Relaxed structures from a DFT study of Al(C2H5)2Cl adsorbed on Al/Cu-terminated η2-CuAl(001) (axes b < c < a)

They can include metastable forms and reference structures, such as a clean host or a free molecule. Learned potentials proposed many of the starting structures, and made any amorphous part.

A slab (Al61C4ClCu55H10), relaxed in rev-vdW-DF2 with the first 80 atoms held:
131
Lattice="11.861 0 0 -5.7262 10.3872 0 0 0 30" pbc="T T F"
Al 3.222 1.439 6
Cu 5.719 1.651 6.026
Al -0.295 3.516 6
Cu 2.202 3.728 6.026
Al 8.048 5.594 6
Cu -1.315 5.806 6.026
Al 4.531 7.671 6
Cu 7.028 7.883 6.026
Al 1.013 9.749 6
Cu 3.511 9.961 6.026
Al 8.217 1.863 6.053
Al 4.699 3.94 6.053
Al 1.182 6.018 6.053
Al -2.335 8.095 6.053
Al 6.008 10.173 6.053
Cu 1.074 1.818 7.314
Cu 9.417 3.895 7.314
Cu 5.9 5.973 7.314
Cu 2.382 8.05 7.314
Cu -1.135 10.128 7.314
Cu 10.333 1.429 7.399
Cu 6.815 3.507 7.399
Cu 3.298 5.584 7.399
Cu -0.219 7.662 7.399
Cu -3.737 9.739 7.399
Al 5.745 1.694 8.638
Al 2.228 3.772 8.638
Al -1.29 5.849 8.638
Al 7.054 7.926 8.638
Al 3.536 10.004 8.638
Al 2.954 0.985 8.86
Al -0.563 3.063 8.86
Al 7.78 5.14 8.86
Al 4.263 7.217 8.86
Al 0.745 9.295 8.86
Al 0.163 0.276 9.083
Al 8.507 2.353 9.083
Al 4.989 4.431 9.083
Al 1.472 6.508 9.083
Al -2.046 8.586 9.083
Cu 7.436 0.541 10.321
Cu 3.919 2.618 10.321
Cu 0.401 4.696 10.321
Cu -3.116 6.773 10.321
Cu 5.227 8.851 10.321
Cu 4.834 0.152 10.406
Cu 1.317 2.229 10.406
Cu -2.201 4.307 10.406
Cu 6.143 6.384 10.406
Cu 2.625 8.462 10.406
Al 9.552 0.107 11.668
Cu 0.189 0.319 11.694
Al 2.686 0.531 11.72
Al 6.035 2.185 11.668
Cu 8.532 2.397 11.694
Al -0.832 2.608 11.72
Al 2.517 4.262 11.668
Cu 5.015 4.474 11.694
Al 7.512 4.686 11.72
Al -1 6.34 11.668
Cu 1.497 6.551 11.694
Al 3.995 6.763 11.72
Al -4.518 8.417 11.668
Cu -2.02 8.629 11.694
Al 0.477 8.841 11.72
Cu 7.404 0.486 12.982
Cu 3.886 2.564 12.982
Cu 0.369 4.641 12.982
Cu -3.148 6.718 12.982
Cu 5.195 8.796 12.982
Cu 4.802 0.097 13.067
Cu 1.284 2.175 13.067
Cu -2.233 4.252 13.067
Cu 6.111 6.33 13.067
Cu 2.593 8.407 13.067
Al 0.214 0.362 14.305
Al 8.557 2.44 14.305
Al 5.04 4.517 14.305
Al 1.523 6.595 14.305
Al -1.995 8.672 14.305
Al 5.784 1.769 14.538
Al 7.105 8 14.53
Al 3.577 10.071 14.536
Al 2.271 3.82 14.552
Al -1.277 5.898 14.572
Al 3.003 1.023 14.747
Al -0.539 3.095 14.726
Al 7.78 5.203 14.744
Al 4.295 7.273 14.756
Al 0.782 9.35 14.762
Cu 10.255 1.296 16.046
Cu 6.749 3.372 16.079
Cu 0.654 5.137 16.118
Cu 3.216 5.449 16.069
Cu -0.293 7.523 16.072
Cu -3.822 9.616 16.076
Cu 7.704 0.998 16.198
Cu 4.167 3.09 16.217
Cu -2.816 7.216 16.223
Cu 5.5 9.304 16.191
Al 0.598 1.042 17.137
Al 8.973 3.109 17.136
Al 5.437 5.166 17.111
Al 1.913 7.245 17.099
Al -1.61 9.35 17.087
Cu 3.036 1.183 17.247
Cu -0.46 3.228 17.2
Cu 7.912 5.303 17.242
Al 5.515 1.336 17.321
Cu 4.37 7.384 17.258
Al 6.848 7.542 17.3
Cu 0.843 9.467 17.27
Al 3.32 9.633 17.32
Al 2.013 3.471 17.485
Al -1.451 5.524 17.548
H -0.802 7.013 19.133
Al -0.324 3.994 19.442
Cl 2.007 4.269 19.739
C -1.025 6.058 19.654
H -3.171 6.386 19.91
H 9.499 1.658 19.951
H -0.119 6.01 20.301
C -2.277 6.219 20.53
H 8.715 3.098 20.622
C 9.5 2.347 20.813
C -0.979 2.989 21.01
H -2.469 5.325 21.139
H -0.226 2.204 21.203
H -2.181 7.076 21.216
H 9.181 1.763 21.692
H -0.972 3.635 21.906

A slab (Al61C4ClCu55H10), relaxed in rev-vdW-DF2 with the first 80 atoms held:
131
Lattice="11.861 0 0 -5.7262 10.3872 0 0 0 30" pbc="T T F"
Al 3.222 1.439 6
Cu 5.719 1.651 6.026
Al -0.295 3.516 6
Cu 2.202 3.728 6.026
Al 8.048 5.594 6
Cu -1.315 5.806 6.026
Al 4.531 7.671 6
Cu 7.028 7.883 6.026
Al 1.013 9.749 6
Cu 3.511 9.961 6.026
Al 8.217 1.863 6.053
Al 4.699 3.94 6.053
Al 1.182 6.018 6.053
Al -2.335 8.095 6.053
Al 6.008 10.173 6.053
Cu 1.074 1.818 7.314
Cu 9.417 3.895 7.314
Cu 5.9 5.973 7.314
Cu 2.382 8.05 7.314
Cu -1.135 10.128 7.314
Cu 10.333 1.429 7.399
Cu 6.815 3.507 7.399
Cu 3.298 5.584 7.399
Cu -0.219 7.662 7.399
Cu -3.737 9.739 7.399
Al 5.745 1.694 8.638
Al 2.228 3.772 8.638
Al -1.29 5.849 8.638
Al 7.054 7.926 8.638
Al 3.536 10.004 8.638
Al 2.954 0.985 8.86
Al -0.563 3.063 8.86
Al 7.78 5.14 8.86
Al 4.263 7.217 8.86
Al 0.745 9.295 8.86
Al 0.163 0.276 9.083
Al 8.507 2.353 9.083
Al 4.989 4.431 9.083
Al 1.472 6.508 9.083
Al -2.046 8.586 9.083
Cu 7.436 0.541 10.321
Cu 3.919 2.618 10.321
Cu 0.401 4.696 10.321
Cu -3.116 6.773 10.321
Cu 5.227 8.851 10.321
Cu 4.834 0.152 10.406
Cu 1.317 2.229 10.406
Cu -2.201 4.307 10.406
Cu 6.143 6.384 10.406
Cu 2.625 8.462 10.406
Al 9.552 0.107 11.668
Cu 0.189 0.319 11.694
Al 2.686 0.531 11.72
Al 6.035 2.185 11.668
Cu 8.532 2.397 11.694
Al -0.832 2.608 11.72
Al 2.517 4.262 11.668
Cu 5.015 4.474 11.694
Al 7.512 4.686 11.72
Al -1 6.34 11.668
Cu 1.497 6.551 11.694
Al 3.995 6.763 11.72
Al -4.518 8.417 11.668
Cu -2.02 8.629 11.694
Al 0.477 8.841 11.72
Cu 7.404 0.486 12.982
Cu 3.886 2.564 12.982
Cu 0.369 4.641 12.982
Cu -3.148 6.718 12.982
Cu 5.195 8.796 12.982
Cu 4.802 0.097 13.067
Cu 1.284 2.175 13.067
Cu -2.233 4.252 13.067
Cu 6.111 6.33 13.067
Cu 2.593 8.407 13.067
Al 0.214 0.362 14.305
Al 8.557 2.44 14.305
Al 5.04 4.517 14.305
Al 1.523 6.595 14.305
Al -1.995 8.672 14.305
Al 5.792 1.765 14.538
Al 2.267 3.839 14.537
Al -1.25 5.929 14.532
Al 7.092 7.963 14.568
Al 3.557 10.064 14.554
Al 7.835 5.172 14.745
Al 4.281 7.253 14.724
Al 0.754 9.356 14.746
Al 2.984 1.043 14.763
Al -0.53 3.118 14.756
Cu 3.219 5.452 16.046
Cu 10.255 1.293 16.067
Cu 6.731 3.383 16.077
Cu -0.285 7.527 16.077
Cu 5.492 9.286 16.117
Cu -3.822 9.606 16.076
Cu 7.729 0.986 16.216
Cu 4.19 3.074 16.199
Cu 0.668 5.154 16.192
Cu -2.872 7.248 16.223
Al 0.595 1.017 17.101
Al 8.936 3.101 17.11
Al 5.424 5.201 17.138
Al 1.934 7.259 17.14
Al -1.586 9.335 17.088
Cu 7.859 5.334 17.246
Cu 4.359 7.388 17.196
Cu 0.879 9.462 17.246
Cu 3.058 1.153 17.27
Al 5.543 1.318 17.319
Cu -0.468 3.237 17.259
Al 2.009 3.404 17.322
Al -1.526 5.484 17.305
Al 6.846 7.627 17.536
Al 3.376 9.669 17.485
H -4.014 8.836 19.129
Al 4.972 7.875 19.439
C 7.09 8.238 19.679
Cl 4.076 10.06 19.723
H 8.281 6.424 19.952
H 2.477 6.113 20.089
H 6.665 9.052 20.309
C 7.791 7.197 20.565
H 4.819 5.887 21.036
C 2.794 6.68 20.982
C 4.318 6.871 21.008
H 2.262 7.645 20.959
H 7.083 6.682 21.229
H -3.297 7.662 21.198
H 2.43 6.126 21.861
H 4.623 7.398 21.93

A slab (Al61C4ClCu55H10), relaxed in rev-vdW-DF2 with the first 80 atoms held:
131
Lattice="11.861 0 0 -5.7262 10.3872 0 0 0 30" pbc="T T F"
Al 3.222 1.439 6
Cu 5.719 1.651 6.026
Al -0.295 3.516 6
Cu 2.202 3.728 6.026
Al 8.048 5.594 6
Cu -1.315 5.806 6.026
Al 4.531 7.671 6
Cu 7.028 7.883 6.026
Al 1.013 9.749 6
Cu 3.511 9.961 6.026
Al 8.217 1.863 6.053
Al 4.699 3.94 6.053
Al 1.182 6.018 6.053
Al -2.335 8.095 6.053
Al 6.008 10.173 6.053
Cu 1.074 1.818 7.314
Cu 9.417 3.895 7.314
Cu 5.9 5.973 7.314
Cu 2.382 8.05 7.314
Cu -1.135 10.128 7.314
Cu 10.333 1.429 7.399
Cu 6.815 3.507 7.399
Cu 3.298 5.584 7.399
Cu -0.219 7.662 7.399
Cu -3.737 9.739 7.399
Al 5.745 1.694 8.638
Al 2.228 3.772 8.638
Al -1.29 5.849 8.638
Al 7.054 7.926 8.638
Al 3.536 10.004 8.638
Al 2.954 0.985 8.86
Al -0.563 3.063 8.86
Al 7.78 5.14 8.86
Al 4.263 7.217 8.86
Al 0.745 9.295 8.86
Al 0.163 0.276 9.083
Al 8.507 2.353 9.083
Al 4.989 4.431 9.083
Al 1.472 6.508 9.083
Al -2.046 8.586 9.083
Cu 7.436 0.541 10.321
Cu 3.919 2.618 10.321
Cu 0.401 4.696 10.321
Cu -3.116 6.773 10.321
Cu 5.227 8.851 10.321
Cu 4.834 0.152 10.406
Cu 1.317 2.229 10.406
Cu -2.201 4.307 10.406
Cu 6.143 6.384 10.406
Cu 2.625 8.462 10.406
Al 9.552 0.107 11.668
Cu 0.189 0.319 11.694
Al 2.686 0.531 11.72
Al 6.035 2.185 11.668
Cu 8.532 2.397 11.694
Al -0.832 2.608 11.72
Al 2.517 4.262 11.668
Cu 5.015 4.474 11.694
Al 7.512 4.686 11.72
Al -1 6.34 11.668
Cu 1.497 6.551 11.694
Al 3.995 6.763 11.72
Al -4.518 8.417 11.668
Cu -2.02 8.629 11.694
Al 0.477 8.841 11.72
Cu 7.404 0.486 12.982
Cu 3.886 2.564 12.982
Cu 0.369 4.641 12.982
Cu -3.148 6.718 12.982
Cu 5.195 8.796 12.982
Cu 4.802 0.097 13.067
Cu 1.284 2.175 13.067
Cu -2.233 4.252 13.067
Cu 6.111 6.33 13.067
Cu 2.593 8.407 13.067
Al 0.214 0.362 14.305
Al 8.557 2.44 14.305
Al 5.04 4.517 14.305
Al 1.523 6.595 14.305
Al -1.995 8.672 14.305
Al 5.78 1.765 14.53
Al -1.255 5.938 14.505
Al 7.095 8.001 14.538
Al 3.579 10.073 14.534
Al 2.268 3.814 14.551
Al 2.994 1.003 14.717
Al -0.561 3.117 14.745
Al 7.813 5.194 14.755
Al 4.294 7.272 14.768
Al 0.779 9.345 14.76
Cu 10.284 1.274 16.071
Cu 6.742 3.366 16.068
Cu 0.672 5.12 16.126
Cu 3.206 5.442 16.087
Cu -0.307 7.521 16.076
Cu -3.859 9.624 16.098
Cu 7.694 0.982 16.179
Cu 4.165 3.076 16.186
Cu -2.856 7.214 16.184
Cu 5.486 9.3 16.191
Al 8.953 3.058 17.127
Al 5.42 5.15 17.116
Al 1.887 7.226 17.132
Al -1.639 9.325 17.096
Cu 3.017 1.161 17.187
Cu -0.466 3.23 17.227
Al 5.493 1.32 17.301
Cu 7.888 5.285 17.258
Al -1.498 5.452 17.294
Cu 4.352 7.377 17.273
Al 6.827 7.529 17.307
Cu 0.825 9.457 17.264
Al 3.301 9.623 17.311
Al 0.552 0.973 17.429
Al 2.014 3.425 17.461
H -5.529 10.073 19.048
Al -0.01 2.638 19.508
C 0.325 0.57 19.719
Cl 2.105 3.692 19.803
H 2.482 0.373 20.005
H -1.745 5.195 20.246
H 11.248 0.478 20.307
C 1.557 0.303 20.599
H 9.791 2.778 20.988
C -1.079 3.266 21.046
C -1.244 4.787 21.142
H -4.203 9.689 21.058
H -0.271 5.296 21.228
H 1.645 1.04 21.412
H -0.606 2.875 21.966
H -1.853 5.089 22.009

A slab (Al61C4ClCu55H10), relaxed in rev-vdW-DF2 with the first 80 atoms held:
131
Lattice="11.861 0 0 -5.7262 10.3872 0 0 0 30" pbc="T T F"
Al 3.222 1.439 6
Cu 5.719 1.651 6.026
Al -0.295 3.516 6
Cu 2.202 3.728 6.026
Al 8.048 5.594 6
Cu -1.315 5.806 6.026
Al 4.531 7.671 6
Cu 7.028 7.883 6.026
Al 1.013 9.749 6
Cu 3.511 9.961 6.026
Al 8.217 1.863 6.053
Al 4.699 3.94 6.053
Al 1.182 6.018 6.053
Al -2.335 8.095 6.053
Al 6.008 10.173 6.053
Cu 1.074 1.818 7.314
Cu 9.417 3.895 7.314
Cu 5.9 5.973 7.314
Cu 2.382 8.05 7.314
Cu -1.135 10.128 7.314
Cu 10.333 1.429 7.399
Cu 6.815 3.507 7.399
Cu 3.298 5.584 7.399
Cu -0.219 7.662 7.399
Cu -3.737 9.739 7.399
Al 5.745 1.694 8.638
Al 2.228 3.772 8.638
Al -1.29 5.849 8.638
Al 7.054 7.926 8.638
Al 3.536 10.004 8.638
Al 2.954 0.985 8.86
Al -0.563 3.063 8.86
Al 7.78 5.14 8.86
Al 4.263 7.217 8.86
Al 0.745 9.295 8.86
Al 0.163 0.276 9.083
Al 8.507 2.353 9.083
Al 4.989 4.431 9.083
Al 1.472 6.508 9.083
Al -2.046 8.586 9.083
Cu 7.436 0.541 10.321
Cu 3.919 2.618 10.321
Cu 0.401 4.696 10.321
Cu -3.116 6.773 10.321
Cu 5.227 8.851 10.321
Cu 4.834 0.152 10.406
Cu 1.317 2.229 10.406
Cu -2.201 4.307 10.406
Cu 6.143 6.384 10.406
Cu 2.625 8.462 10.406
Al 9.552 0.107 11.668
Cu 0.189 0.319 11.694
Al 2.686 0.531 11.72
Al 6.035 2.185 11.668
Cu 8.532 2.397 11.694
Al -0.832 2.608 11.72
Al 2.517 4.262 11.668
Cu 5.015 4.474 11.694
Al 7.512 4.686 11.72
Al -1 6.34 11.668
Cu 1.497 6.551 11.694
Al 3.995 6.763 11.72
Al -4.518 8.417 11.668
Cu -2.02 8.629 11.694
Al 0.477 8.841 11.72
Cu 7.404 0.486 12.982
Cu 3.886 2.564 12.982
Cu 0.369 4.641 12.982
Cu -3.148 6.718 12.982
Cu 5.195 8.796 12.982
Cu 4.802 0.097 13.067
Cu 1.284 2.175 13.067
Cu -2.233 4.252 13.067
Cu 6.111 6.33 13.067
Cu 2.593 8.407 13.067
Al 0.214 0.362 14.305
Al 8.557 2.44 14.305
Al 5.04 4.517 14.305
Al 1.523 6.595 14.305
Al -1.995 8.672 14.305
Al 5.792 1.765 14.529
Al 2.267 3.846 14.519
Al -1.247 5.923 14.533
Al 7.114 7.989 14.508
Al 3.562 10.083 14.513
Al 4.285 7.258 14.734
Al 2.983 1.032 14.758
Al -0.53 3.116 14.767
Al 7.807 5.183 14.752
Al 0.771 9.34 14.753
Cu 10.245 1.281 16.077
Cu 4.168 3.046 16.146
Cu 6.692 3.383 16.103
Cu 3.219 5.443 16.052
Cu -0.264 7.497 16.098
Cu 5.479 9.275 16.111
Cu -3.822 9.586 16.078
Cu 7.692 0.971 16.181
Cu 0.666 5.128 16.181
Cu -2.863 7.205 16.183
Al 0.582 0.979 17.128
Al 8.909 3.068 17.113
Al -1.609 9.284 17.113
Cu 7.833 5.287 17.249
Cu 4.353 7.373 17.207
Cu 3.047 1.125 17.261
Al 5.515 1.288 17.3
Cu -0.48 3.209 17.268
Al 2.002 3.373 17.282
Al -1.543 5.446 17.294
Al 6.777 7.487 17.27
Cu 0.856 9.413 17.254
Al 3.289 9.559 17.275
Al 5.318 5.067 17.417
Al 1.88 7.097 17.415
H 0.741 6.633 19.104
Al 3.706 6.881 19.463
Cl 4.669 4.717 19.668
C 1.646 6.624 19.756
H 1.573 4.446 20.035
H 6.236 8.689 20.063
H 1.496 7.543 20.355
C 1.489 5.366 20.635
H 6.506 7.157 20.918
C 4.435 7.875 21.009
C 5.949 8.108 20.958
H 0.506 5.346 21.131
H 3.902 8.842 21.064
H 2.259 5.31 21.419
H 6.32 8.667 21.833
H 4.165 7.329 21.932

A slab (Al61C4ClCu55H10), relaxed in rev-vdW-DF2 with the first 80 atoms held:
131
Lattice="11.861 0 0 -5.7262 10.3872 0 0 0 30" pbc="T T F"
Al 3.222 1.439 6
Cu 5.719 1.651 6.026
Al -0.295 3.516 6
Cu 2.202 3.728 6.026
Al 8.048 5.594 6
Cu -1.315 5.806 6.026
Al 4.531 7.671 6
Cu 7.028 7.883 6.026
Al 1.013 9.749 6
Cu 3.511 9.961 6.026
Al 8.217 1.863 6.053
Al 4.699 3.94 6.053
Al 1.182 6.018 6.053
Al -2.335 8.095 6.053
Al 6.008 10.173 6.053
Cu 1.074 1.818 7.314
Cu 9.417 3.895 7.314
Cu 5.9 5.973 7.314
Cu 2.382 8.05 7.314
Cu -1.135 10.128 7.314
Cu 10.333 1.429 7.399
Cu 6.815 3.507 7.399
Cu 3.298 5.584 7.399
Cu -0.219 7.662 7.399
Cu -3.737 9.739 7.399
Al 5.745 1.694 8.638
Al 2.228 3.772 8.638
Al -1.29 5.849 8.638
Al 7.054 7.926 8.638
Al 3.536 10.004 8.638
Al 2.954 0.985 8.86
Al -0.563 3.063 8.86
Al 7.78 5.14 8.86
Al 4.263 7.217 8.86
Al 0.745 9.295 8.86
Al 0.163 0.276 9.083
Al 8.507 2.353 9.083
Al 4.989 4.431 9.083
Al 1.472 6.508 9.083
Al -2.046 8.586 9.083
Cu 7.436 0.541 10.321
Cu 3.919 2.618 10.321
Cu 0.401 4.696 10.321
Cu -3.116 6.773 10.321
Cu 5.227 8.851 10.321
Cu 4.834 0.152 10.406
Cu 1.317 2.229 10.406
Cu -2.201 4.307 10.406
Cu 6.143 6.384 10.406
Cu 2.625 8.462 10.406
Al 9.552 0.107 11.668
Cu 0.189 0.319 11.694
Al 2.686 0.531 11.72
Al 6.035 2.185 11.668
Cu 8.532 2.397 11.694
Al -0.832 2.608 11.72
Al 2.517 4.262 11.668
Cu 5.015 4.474 11.694
Al 7.512 4.686 11.72
Al -1 6.34 11.668
Cu 1.497 6.551 11.694
Al 3.995 6.763 11.72
Al -4.518 8.417 11.668
Cu -2.02 8.629 11.694
Al 0.477 8.841 11.72
Cu 7.404 0.486 12.982
Cu 3.886 2.564 12.982
Cu 0.369 4.641 12.982
Cu -3.148 6.718 12.982
Cu 5.195 8.796 12.982
Cu 4.802 0.097 13.067
Cu 1.284 2.175 13.067
Cu -2.233 4.252 13.067
Cu 6.111 6.33 13.067
Cu 2.593 8.407 13.067
Al 0.214 0.362 14.305
Al 8.557 2.44 14.305
Al 5.04 4.517 14.305
Al 1.523 6.595 14.305
Al -1.995 8.672 14.305
Al 5.785 1.762 14.536
Al 2.267 3.846 14.537
Al -1.245 5.899 14.55
Al 3.588 10.079 14.529
Al 7.064 7.975 14.574
Al -0.515 3.1 14.746
Al 7.805 5.175 14.734
Al 4.262 7.28 14.742
Al 2.991 1.04 14.762
Al 0.778 9.351 14.755
Cu 6.738 3.375 16.046
Cu 10.247 1.307 16.075
Cu 3.231 5.449 16.076
Cu -2.867 7.21 16.114
Cu -0.301 7.528 16.064
Cu -3.81 9.6 16.072
Cu 7.707 0.994 16.189
Cu 4.187 3.076 16.2
Cu 0.65 5.166 16.213
Cu 5.528 9.294 16.223
Al 0.598 1.039 17.088
Al 8.941 3.119 17.137
Al 5.456 5.189 17.139
Al 1.92 7.243 17.108
Al -1.606 9.319 17.1
Cu -0.482 3.26 17.245
Cu 7.881 5.304 17.217
Cu 4.396 7.38 17.237
Cu 3.052 1.156 17.269
Al 5.528 1.323 17.319
Al 1.996 3.412 17.318
Cu 0.851 9.461 17.257
Al 3.329 9.619 17.296
Al -1.502 5.551 17.48
Al 6.899 7.612 17.565
H -4.272 9.125 19.195
Al 8.035 6.062 19.454
C 7.304 8.152 19.643
Cl -1.484 6.376 19.712
H 5.201 8.688 19.859
H -3.684 8.023 20.326
C 6.025 8.303 20.48
H 5.685 7.343 20.894
H 7.903 4.161 21.073
H 6.393 5.056 21.131
C 7.49 5.185 21.135
H 6.168 9.001 21.32
C 7.954 5.861 22.433
H -2.811 5.962 22.465
H 7.53 6.871 22.545
H 7.655 5.288 23.325
